BaSrInNbO6 (space group F-43m) | r2SCAN shifted to the HSE06 gap | direct absorption edge (α = 10 μm⁻¹): 5.57 eV | direct optical absorption coefficient α at λ = 589 nm: 0.00 per μm | η_max of an ideal 0.5 μm thick solar cell (direct transitions only): 0.0 %
Ni3PtGa3Al (space group R3, No. 146) | DFT-r2SCAN | Ga 4p orbital occupancy per atom: 2.3 | normalized first moment of the occupied Ga 4p projected density of states about EF: -4.34 eV | Al 3p orbital occupancy per atom: 2.2 | normalized first moment of the occupied Al 3p projected density of states about EF: -4.23 eV
HI8 (space group P-1, No. 2) | r2SCAN+rVV10 | density of states at the Fermi level: 0.26 per eV per atom
Ba3CeMnS6 (space group R-3c, No. 167) | r2SCAN+rVV10 | E_above_hull: 0.0 meV atom⁻¹ | E_coh: 5.16 eV per atom | ρ: 4.64 g/cm³
Ca2LaGa6 (space group P6/mmm, No. 191) | DFT-r2SCAN | mean net atomic charge of Ca from Bader analysis: 1.41 e | mean net atomic charge of La from Bader analysis: 1.46 e | mean net atomic charge of Ga from Bader analysis: -0.71 e
NbVIr6 (space group P-6m2, No. 187) | DFT-r2SCAN | DOS(EF) (with SOC): 0.37 per eV per atom | SOC-corrected cohesive energy: 6.76 eV per atom
NiCoMnTe3 (space group P2_1/m, No. 11) | DFT-HSE06 | computed band gap: 0.0 eV
Ti3Ir (space group Fm-3m) | DFT-r2SCAN | Ti 3d orbital occupancy per atom: 2.9 | normalized first moment of the occupied Ti 3d projected density of states about EF: -1.75 eV | Ir 5d orbital occupancy per atom: 7.9 | normalized first moment of the occupied Ir 5d projected density of states about EF: -3.51 eV